Ca3 Cu1 Pt3 in Cmcm, no. 63 by r2SCAN => optical reflectivity R at 450 nm 43 %, optical reflectivity R at 550 nm 44 %, optical reflectivity R at 633 nm 50 %, optical reflectivity R at 650 nm 51 %
Fe2MnGe in F-43m by r2SCAN => optical reflectivity R at 450 nm 44 %, optical reflectivity R at 550 nm 48 %, optical reflectivity R at 633 nm 51 %, optical reflectivity R at 650 nm 51 %